At the TASK level, rock-salt sodium fluoride ((001) biaxial strain, ε = +0.8%) shows a theoretical smallest direct gap of 10.28 eV. In the lab, unstrained NaF (Fm-3m) shows a band gap of 11.5 eV (approximate value).
According to DFT (r2SCAN), rhombohedral iridium ruthenium telluride (Ir3RuTe8) (R-3) has a volume of 22.7 Å³/atom.
According to LAK, 3R-molybdenum diselenide (R3m) (uniaxially strained by +2% along [0001], zero transverse strain) has a hole mass (harmonic mean over directions) of 1.009 m_e. Measurements on MoSe2 (phase not stated) find a hole mass of 0.75 m_e (monolayer, spin-resolved, heavier of two spin-split valence bands).
According to SCAN+rVV10, tetragonal Ti-Au-Ag compound Ti2AuAg (I4/mmm) (remark: doubtful: it includes the strain energy of another functional's geometry) has a formation energy of -0.29 eV/atom.
According to hybrid DFT (HSE06), tetragonal Ti-Cu compound Ti2Cu3 (I4/mmm) (+1% (001) biaxial strain, out-of-plane dimension fixed) (remark: doubtful: the k-mesh, or the interpolation on it, may be too coarse) has a net magnetic moment of 0.31 μB/atom.
According to DFT (r2SCAN), triclinic calcium chromium phosphide (Ca2CrP3) (P-1) has an elastic Debye temperature of 376.4 K.
According to rev-vdW-DF2, tetragonal HgI (mercurous iodide) (I4/mmm) has a mean electron effective mass of 0.18 m_e.
At the DFT (LDA) level, monoclinic Hg3Bi2S2Cl8 (C2/m) ((100) biaxial strain, ε = +0.8%) shows a mean electron effective mass of 1.30 m_e.
At the DFT (r2SCAN) level, cubic Mo-Al compound Mo3Al (Fm-3m) shows an elastic constant C44 of 111.6 GPa, a Poisson's ratio (Hill average) of 0.363, a longitudinal speed of sound in a polycrystal of 6.123 km/s, a transverse speed of sound in a polycrystal of 2.836 km/s and an elastic Debye temperature of 382.7 K.
At the DFT (LDA) level, rhombohedral yttrium thallium selenide (YTlSe2) (R-3m) shows a theoretical band gap of 0.74 eV.
According to DFT (r2SCAN), trigonal In3Al3P2As4 (P3m1) ((0001) biaxial strain, ε = +0.75%) has a theoretical smallest direct gap of 1.043 eV.
According to HSE06+D3, rhombohedral CdS (cadmium sulfide) (R-3m) has a bulk modulus of 30 GPa. Experimentally, CdS (hexagonal, P63mc) has a bulk modulus of 59 GPa (polycrystal, 293 K).